First-principles data

At the LAK on r²SCAN geometries level, an O atom (bonded to 1 In and 2 Ga; 2.76 Å from the defect) at an O vacancy (charge 0; the missing O was bonded to 3 Ga; nearest metals Ga at 1.5 Å, Ga at 1.6 Å, Ga at 2.3 Å, In at 3.5 Å and Ga at 3.7 Å) in amorphous In-Ga-O with In:Ga = 1:5 (remark: such values missed their lab check; a learned potential made the glass) shows a quadrupole coupling C_Q of ¹⁷O of 4.91 MHz.
At the DFT-r2SCAN level, a Ga atom (bonded to 4 O; 3.16 Å from the defect) at two interstitial H from a split H2 (charge 0; as one H on metal and a hydroxyl; the metals nearest to either H are Zn at 1.6 Å, In at 2.7 Å, In at 2.8 Å, Zn at 2.8 Å and In at 3.1 Å) in amorphous indium gallium zinc oxide with an atomic ratio of In:Ga:Zn = 2:1:2 (remark: such values missed their lab check; a learned potential made the glass; the sign means little, as η is near 1) shows a quadrupole coupling C_Q of ⁷¹Ga of 18.0 MHz and a field-gradient asymmetry η of 0.99.
According to ωB97X-D3(BJ), the gas-phase oxidative-addition pathway from CuI + N2H4 to Cu(NH2)2I (remark: spin-contaminated; the path may end in a higher isomer of the product) has a Hirshfeld charge on the Cu in the product of 0.47 e.
At the harmonic transition-state theory on optB88-vdW//rev-vdW-DF2 level, HfBr2* + H* → HfBr* + HBr* on the Si-terminated HfSi(210) surface (b < c < a) (remark: the same calculation in rev-vdW-DF2 missed its lab check on barriers; the saddle is mainly another motion than the bond's breaking) shows a log10 of the forward rate constant in s⁻¹ (200 °C, per site at unit coverages) of -14.7, a log10 of the forward rate constant in s⁻¹ (300 °C, per site at unit coverages) of -9.6, a log10 of the forward rate constant in s⁻¹ (400 °C, per site at unit coverages) of -6.1 and a log10 of the backward rate constant in s⁻¹ (300 °C, per site at unit coverages) of 11.8.
According to HISS, Fe substituting for Ti (Fe_Ti) in rutile (titanium dioxide) (net spin 3 μB at charge +1 and 4 μB at charge 0) (remark: one charge is never the lowest (negative U); the spin is unsure; depends on the cell's size; the host itself traps this carrier about as well; this method missed its lab check) has a transition level above valence band (+1/0) of 0.46 eV and a transition level below conduction band (+1/0) of 3.70 eV.
At the DFT-r2SCAN level, an excess Cd atom in non-crystalline Si3N4 (charge 0, mean over cells' lowest sites) (remark: not checked against measurements; a learned potential made the glass; the guest binds to a flaw of the glass in some cells) shows a solution energy (against bulk Cd) of 1.15 eV and a solution energy (against a free Cd atom) of 0.08 eV.
At the DFT-PBEsol level, the band of the O-H stretch of weakly hydrogen-bonded OH bonded to two Zr (one mode per cell) at the reacting site after the step O-H* + HfCl4 → O-HfCl3* + HCl on hydroxylated monoclinic ZrO2(-111) (bridging OH density 4.5 nm⁻²) (1.3 nm² cell) (remark: not checked against measurements; the product may have lower forms) shows an infrared intensity (per cell, field normal to the surface) of 11 km/mol.
According to r²SCAN with a full core hole, an O atom (neighbours In at 2.11 Å (which has 4 O), In at 2.16 Å (5 O), In at 2.30 Å (5 O), In at 2.42 Å (6 O)) in amorphous indium gallium zinc oxide with an atomic ratio of In:Ga:Zn = 10:1:1 (defect-free, quenched sample 6, 1 eV broadening, energy scale calibrated to ZnO's measured peak) (remark: not checked against measurements; a learned potential made the glass) has a peak cross-section of the O K-edge absorption (1st of 2 peaks) of 1.02 Mb and a peak cross-section of the O K-edge absorption (2nd of 2 peaks) of 0.81 Mb.